Within r2SCAN+U, Ni3NbO6 [Pna21] is found to have an E_f of -1.8 eV/atom.
Within r2SCANh, Ba4Sm4Zn4Mn2Fe2O21 [#115] is found to have a mean atomic volume of 13 A^3/atom.